Computed values

PBEsol+SOC gives the (101) face of PrCo2B2 (#139) (9.9 Å thin film) a workfunction of 4.75 eV.

WC gives the (100) face of TiAgAl2 (#119) (7.8 Å thin film) a workfunction of 4.20 eV.

r²SCAN+SOC predicts that the (10-10) face of Y4PdZn2Al (#166) (5.7 Å thin film) has a workfunction of 3.21 eV.

r²SCAN+SOC gives the (11-20) face of Sr2CuSi (#160) (10.4 Å thin film) a workfunction of 2.83 eV.

PBEsol predicts that the (11-20) surface of La2Sc3 (R-3m) (6.8 Å film) has a workfunction of 3.02 eV.

r²SCAN+SOC predicts that the (110) surface of LiNbIrAl (F-43m) (6.5 Å film) has a workfunction of 3.67 eV.

optB88-vdW gives the (110) face of Nb3Au (#123) (7.1 Å thin film) a workfunction of 4.16 eV.

PBEsol gives a (110) slab of Mn2Fe3Co2 (film thickness ~11 Å, plane indexed on the ordered lattice) a workfunction of 4.77 eV.